## α-cristobalite SiO2(101) with 4.9 single silanols per nm², band of the Si-O stretch of OH bonded to Si (mixed with the motion of the slab's own bonds; the lower in wavenumber of 2 such; one mode per cell) at the reacting site before the step O-HfCl3* + H2O2 → O-HfCl2(OOH)* + HCl (earlier: HfCl4 binds at O-H and loses Cl as HCl), 1.6 nm² cell
r2SCAN+rVV10 results
remark: such values missed their lab check in r2SCAN+rVV10
vibrational frequency in the harmonic approximation: 929 cm⁻¹
harmonic frequency of the deuterated isotopologue (D replacing H): 908 cm⁻¹

## amorphous HfO2 with 6.7 OH per nm², band of the bend of OH bonded to two Hf (mixed with the Hf-O stretch of OH bonded to two Hf; the 5th highest in wavenumber of 5 such; 5 modes per cell) at the reacting site after the step O-H* + O-HfCl3* → (O)2HfCl2* + HCl (earlier: HfCl4 binds at O-H and loses Cl as HCl), 1.2 nm² cell
r2SCAN+rVV10 results
remark: not checked against measurements; one small patch, and a learned potential made the glass; the product may have lower forms
absolute IR intensity A per cell (E-field perpendicular to the surface): 91 km/mol